Simulation summary

cubic Sc2IrCo [Fm-3m], Co_Ir^{×} center, 32-atom cell, chemical potentials of the pure elements
functional: DFT-PBEsol
formation energy: 1.43 eV

tetragonal indium arsenide [P42/mnm], In_i^{×} center, supercell of 32 atoms, under indium-rich conditions
functional: hybrid DFT (HSE06)
remark: doubtful: it includes the strain energy of another functional's geometry
formation energy: 2.05 eV